Calculated properties

| Compound | Space group | Functional | Remark | HSE06-calculated average altermagnetic (AM) splitting of opposite-spin bands [eV] |
|---|---|---|---|---|
| NaCr2F6 | P21 | DFT-HSE06 | from a coarse k-mesh | 0.001 |
| KMo2Cl7 | C2, #5 | a test of r²SCAN's magnetic order (no splitting calculated) | - | 0.000 |
| Fe2O(PO4) | P4122 | a study of an altermagnet's splitting in HSE06 (with r²SCAN+U's k-mesh correction) | from a coarse k-mesh | 0.252 |
| KNiBr3 | Pnma | a test of r²SCAN+U+rVV10's magnetic order (no splitting calculated) | - | 0.000 |
| RbMn2NTe | I4mm, #107 | a study of an altermagnet's splitting in HSE06 (with r²SCAN's k-mesh correction) | - | 0.214 |
| Tl3CuMn2S4 | Cm | a study of an altermagnet's splitting in HSE06 (with r²SCAN's k-mesh correction) | from a coarse k-mesh | 0.060 |
| Co2IBr2Cl | P2221, #17 | a study of an altermagnet's splitting in HSE06 (with r²SCAN+U+rVV10's k-mesh correction) | from a coarse k-mesh | 0.056 |
| VI3 | P-1 | a test of r²SCAN+U+rVV10's magnetic order (no splitting calculated) | - | 0.000 |
| NaLiMn2Cl6 | P21212, #18 | a study of an altermagnet's splitting in HSE06 (with r²SCAN's k-mesh correction) | from a coarse k-mesh | 0.033 |
| CoCrBr4 | P21212, #18 | a test of r²SCAN+U+rVV10's magnetic order (no splitting calculated) | - | 0.000 |
| copper hydroxide fluoride | P212121, #19 | a test of r²SCAN's magnetic order (no splitting calculated) | - | 0.000 |
| cobalt(III) fluoride | C2/c, #15 | a study of an altermagnet's splitting in HSE06 (with r²SCAN+U's k-mesh correction) | - | 0.056 |
| copper(II) metaphosphate | C2/c, #15 | a test of r²SCAN's magnetic order (no splitting calculated) | - | 0.000 |
| CsIrCl5 | P2/c, #13 | a test of r²SCAN+rVV10's magnetic order (no splitting calculated) | - | 0.000 |
| LiLaFeTe3 | Cmcm, #63 | a test of r²SCAN's magnetic order (no splitting calculated) | - | 0.000 |
| NbCrH7 | C2/c, #15 | a test of r²SCAN's magnetic order (no splitting calculated) | - | 0.000 |
| CoFeVO5 | C2/c, #15 | a study of an altermagnet's splitting in HSE06 (with r²SCAN's k-mesh correction) | from a coarse k-mesh | 0.097 |
| KTcN2 | P41212 | a test of r²SCAN+rVV10's magnetic order (no splitting calculated) | - | 0.000 |
| V3OF5 | Pmn21, #31 | a test of r²SCAN's magnetic order (no splitting calculated) | - | 0.000 |
| KTlRuF6 | I-4m2, #119 | a test of r²SCAN's magnetic order (no splitting calculated) | - | 0.000 |
| KMnH3 | Pm-3m | a test of r²SCAN's magnetic order (no splitting calculated) | - | 0.000 |
| MnTiF5 | C2/c, #15 | a test of r²SCAN+U's magnetic order (no splitting calculated) | - | 0.000 |
| CsVWCl7 | P42/mmc, #131 | a test of r²SCAN+rVV10's magnetic order (no splitting calculated) | - | 0.000 |
| FeZrF6 | P-1 | a test of r²SCAN+U's magnetic order (no splitting calculated) | - | 0.000 |